Computed values

r2SCAN with HSE06 band edges run on cadmium palladium fluoride CdPdF6 (space group R-3), O-for-F substitution (OF), defect formation energy minimized over growth conditions finished: formation energy with the Fermi level at midgap = 2.30 eV
r2SCAN+rVV10 with HSE06 band edges run on strontium aluminum arsenide Sr3Al2As4 (space group C2/c), As antisite on the Al site (AsAl), defect formation energy minimized over growth conditions finished: formation energy with the Fermi level at midgap = 1.13 eV